Simulation summary

- Pt₃B (platinum boride) (space group P222₁): r2SCAN volume 13.8 Å^3/atom
- ordered W₀.₅Mo₀.₅O₃ (space group P1̄): r2SCAN modulus of elasticity in shear 29 GPa, modulus of elasticity 71 GPa